Calculated properties

Task: estimate the result of a mean-field microkinetic model on RPBE//rev-vdW-DF2 (worse than guessing on published processes) for the W(CH3)6/(CH3)3CNH2 thermal ALD process for W on W(110) (doses: 10 Pa for 2 s then 100 Pa for 10 s, with 5 s purges) (remark: this model missed its lab check; the model has no sink for the precursor's carbon, so any that stays limits growth; saturation is unsure, as dense layers rebuild the surface; no growth of W; that may be false, as this functional puts deposition too far uphill).
Answer: net growth per cycle (GPC) of W at 100 °C 0.00 atoms/nm² and net growth per cycle (GPC) of W at 200 °C 0.00 atoms/nm²